We ran r2SCAN+rVV10 on the coincidence interface of Ru(0001) with two sheets of graphene (matched at 13:16 surface cells, rotated by 13.9°, graphene strained by -1% and -1%) (remark: an idealized interface; a lower structure may exist) and found that its shortest Ru–C interatomic distance across the interface is 2.22 Å.